Computed values

bare Ir(111) surface, ordered monolayer of the thiol C11H24OS (R-SH → RS* + ½ H2, R = 11-hydroxyundecyl), 5.24 molecules/nm², 1 per cell by optB88-vdW on rev-vdW-DF2 geometries (remark: not checked against measurements; noisy by about 0.05 eV) => bare-surface work function Φ_0 5.77 eV
bare Al(111) surface, ordered monolayer of the phosphonic acid C10H6F17O3P (R-PO(OH)2 → RPO3H* + ½ H2, R = 1H,1H,2H,2H-perfluorodecyl), 2.9 molecules/nm², 1 per cell by rev-vdW-DF2 (remark: not checked against measurements) => bare-surface work function Φ_0 4.24 eV
bare Ta(110), ordered monolayer of the carboxylic acid C7H6O2 (R-COOH → RCOO* + ½ H2, R = phenyl), 5.21 molecules per nm², 2 per cell by rev-vdW-DF2 (remark: not checked against measurements) => bare-surface work function Φ_0 5.01 eV
unpassivated (001) face of β-Mo2N, ordered monolayer of the thiol C8H18S (R-SH → RS* + ½ H2, R = octyl), 3.69 molecules/nm², 2 per cell by r2SCAN+rVV10 on rev-vdW-DF2 geometries (remark: not checked against measurements; r2SCAN+rVV10's magnetism here may be an artefact) => bare-surface work function Φ_0 3.80 eV
bare Ag(111), ordered monolayer of the amine C10H6F17N (R-NH2 → RNH2*, R = 1H,1H,2H,2H-perfluorodecyl), 2.32 molecules per nm², 1 per cell by optB88-vdW on rev-vdW-DF2 geometries (remark: not checked against measurements; noisy by about 0.05 eV) => bare-surface work function Φ_0 4.78 eV
bare Au(111), ordered monolayer of the sulfonic acid C4H10O3S (R-SO3H → RSO3* + ½ H2, R = butyl), 3.92 molecules per nm², 2 per cell by optB88-vdW on rev-vdW-DF2 geometries (remark: not checked against measurements; noisy by about 0.05 eV; without the herringbone reconstruction) => bare-surface work function Φ_0 5.51 eV
bare Cu(110) surface, ordered monolayer of the amine C18H39N (R-NH2 → RNH2*, R = octadecyl), 5.58 molecules/nm², 1 per cell by r2SCAN+rVV10 on rev-vdW-DF2 geometries (remark: not checked against measurements) => bare-surface work function Φ_0 4.55 eV
bare Rh(111) surface, ordered monolayer of the carboxylic acid C13H10O2 (R-COOH → RCOO* + ½ H2, R = biphenyl-4-yl), 3.22 molecules/nm², 1 per cell by optB88-vdW on rev-vdW-DF2 geometries (remark: not checked against measurements; noisy by about 0.05 eV) => bare-surface work function Φ_0 5.46 eV
bare Ti(0001) surface, ordered monolayer of the amine C10H6F17N (R-NH2 → RNH2*, R = 1H,1H,2H,2H-perfluorodecyl), 2.69 molecules/nm², 1 per cell by BEEF-vdW on rev-vdW-DF2 geometries (remark: not checked against measurements; r2SCAN+rVV10's magnetism here may be an artefact) => bare-surface work function Φ_0 4.53 eV
uncoated θ-TaN(0001) whose outermost layer is Ta, ordered monolayer of the carboxylic acid C5H10O2 (R-COOH → RCOO* + ½ H2, R = butyl), 5.38 molecules/nm², 2 per cell by optB88-vdW on rev-vdW-DF2 geometries (remark: not checked against measurements; noisy by about 0.05 eV) => bare-surface work function Φ_0 5.26 eV
bare (110)-oriented RuAl surface, ordered monolayer of the amine C10H6F17N (R-NH2 → RNH2*, R = 1H,1H,2H,2H-perfluorodecyl), 3.19 molecules/nm², 2 per cell by optB88-vdW on rev-vdW-DF2 geometries (remark: not checked against measurements; r2SCAN+rVV10's magnetism here may be an artefact; noisy by about 0.05 eV) => bare-surface work function Φ_0 4.92 eV
bare (110)-oriented RuO2 surface, ordered monolayer of the amine C18H39N (R-NH2 → RNH2*, R = octadecyl), 5.1 molecules/nm², 2 per cell by optB88-vdW on rev-vdW-DF2 geometries (remark: not checked against measurements; r2SCAN+rVV10's magnetism here may be an artefact; noisy by about 0.05 eV) => bare-surface work function Φ_0 5.75 eV
bare Nb(110) surface, ordered monolayer of the carboxylic acid C19H38O2 (R-COOH → RCOO* + ½ H2, R = octadecyl), 3.72 molecules/nm², 2 per cell by rev-vdW-DF2 (remark: not checked against measurements) => bare-surface work function Φ_0 4.68 eV
bare Pd(111) surface, ordered monolayer of the phosphonic acid C8H19O3P (R-PO(OH)2 → RPO3H* + ½ H2, R = octyl), 3.81 molecules/nm², 1 per cell by BEEF-vdW on rev-vdW-DF2 geometries (remark: not checked against measurements; r2SCAN+rVV10's magnetism here may be an artefact) => bare-surface work function Φ_0 5.46 eV
bare Pt(111), ordered monolayer of the carboxylic acid C13H23F3O2 (R-COOH → RCOO* + ½ H2, R = 12,12,12-trifluorododecyl), 5 molecules per nm², 1 per cell by optB88-vdW on rev-vdW-DF2 geometries (remark: not checked against measurements; noisy by about 0.05 eV) => bare-surface work function Φ_0 5.99 eV
bare Re(0001), ordered monolayer of the amine C12H27N (R-NH2 → RNH2*, R = dodecyl), 4.36 molecules per nm², 2 per cell by optB88-vdW on rev-vdW-DF2 geometries (remark: not checked against measurements; noisy by about 0.05 eV) => bare-surface work function Φ_0 5.26 eV